Calculated properties

YAlSe3 (space group Pm) by r2SCAN+rVV10 -> K_0 33 GPa